Simulation summary

Task: estimate the GGA-PBEsol result for neutral antisite Mg on the Sc sublattice (MgSc) (14-fold site) in MgSc3Au2 in P4/mmm, tetragonal (54-atom supercell, referenced to the pure elements).
Answer: formation energy E_f 0.24 eV